{"compound": "Sc5Si2Bi", "space_group": "Fmmm, orthorhombic", "system": "Sc_Bi[0] defect, 32-atom supercell, referenced to the pure elements", "method": "DFT-HSE06", "remark": "doubtful: it includes the strain energy of another functional's geometry", "defect formation energy [eV]": 3.32}
{"compound": "Y2PtZn5", "space_group": "P21/m, monoclinic", "system": "Pt_Zn[0] defect (9-fold site), 32-atom supercell, referenced to the pure elements", "method": "DFT-HSE06", "remark": "doubtful: it includes the strain energy of another functional's geometry", "defect formation energy [eV]": -1.23}
{"compound": "LaScCu4", "space_group": "P6/mmm, hexagonal", "system": "H_i[0] defect, 24-atom supercell, referenced to the pure elements", "method": "BEEF-vdW", "remark": "doubtful: it includes the strain energy of another functional's geometry", "defect formation energy [eV]": -0.09}
{"compound": "TcBr3", "space_group": "Pmmn", "system": "neutral Br vacancy (site 1 of 4), 32-atom cell, Br-rich", "method": "DFT-HSE06", "remark": "doubtful: it includes the strain energy of another functional's geometry", "defect formation energy [eV]": 2.40}
{"compound": "Ti2MoC2Si", "space_group": "P3m1, trigonal", "system": "V_Si[0] defect (12-fold site), 48-atom supercell, referenced to the pure elements", "method": "PET-OMat-S (machine-learned potential)", "defect formation energy [eV]": 1.64}
{"compound": "BaGa", "space_group": "I4/mmm, tetragonal", "system": "V_Ga[0] defect, 64-atom supercell, Ba-rich conditions", "method": "DFT-r2SCAN", "remark": "doubtful: the cells may differ in a second way, such as a distortion that only some of them made, so their differences needn't come from the stated change", "defect formation energy [eV]": 0.20}
{"compound": "Nb8Ir", "space_group": "Fmmm, orthorhombic", "system": "V_Ir[0] defect, 36-atom supercell, Nb-rich conditions", "method": "r2SCAN+D3(BJ)-ATM", "defect formation energy [eV]": 3.35}
{"compound": "In5Te6", "space_group": "C2/m", "system": "neutral C interstitial, 33-atom cell, In-rich", "method": "r2SCAN+SOC", "remark": "doubtful: it includes the strain energy of another functional's geometry", "defect formation energy [eV]": 3.40}
{"compound": "CaZrF6", "space_group": "Cmme, orthorhombic", "system": "Ca_Zr[0] defect, 32-atom supercell, referenced to the pure elements", "method": "WC", "remark": "doubtful: it includes the strain energy of another functional's geometry", "defect formation energy [eV]": 8.56}
{"compound": "In5S8", "space_group": "I-4m2, tetragonal", "system": "V_S[0] defect (3-fold site), 26-atom supercell, S-rich conditions", "method": "DFT-HSE06", "remark": "doubtful: it includes the strain energy of another functional's geometry", "defect formation energy [eV]": -2.05}
{"compound": "Cs4HF3", "space_group": "Pm-3m, cubic", "system": "V_Cs[0] defect (next to 6 F), 32-atom supercell, referenced to the pure elements", "method": "r2SCAN+rVV10", "defect formation energy [eV]": 3.88}
{"compound": "Y6TaNbO14", "space_group": "C2/m, monoclinic", "system": "V_O[0] defect (site 4 of 5), 44-atom supercell, referenced to the pure elements", "method": "DFT-HSE06", "defect formation energy [eV]": 6.79}
{"compound": "ScTiP", "space_group": "P4/nmm, tetragonal", "system": "Ti_P[0] defect, 48-atom supercell, referenced to the pure elements", "method": "DFT-PBEsol", "defect formation energy [eV]": 5.54}
{"compound": "Pd9AgSn2", "space_group": "P4/mmm, tetragonal", "system": "C_i[0] defect, 24-atom supercell, referenced to the pure elements", "method": "DFT-HSE06", "remark": "doubtful: it includes the strain energy of another functional's geometry", "defect formation energy [eV]": 1.20}
{"compound": "CaPd4Ga2Al", "space_group": "R-3m, rhombohedral", "system": "Al_Ga[0] defect, 32-atom supercell, referenced to the pure elements", "method": "DFT-HSE06", "remark": "doubtful: it includes the strain energy of another functional's geometry", "defect formation energy [eV]": -0.33}
{"compound": "NaBaAgSnS4", "space_group": "I-4, tetragonal", "system": "V_Ba[0] defect, 32-atom supercell, referenced to the pure elements", "method": "revTPSS", "remark": "doubtful: it includes the strain energy of another functional's geometry", "defect formation energy [eV]": 5.80}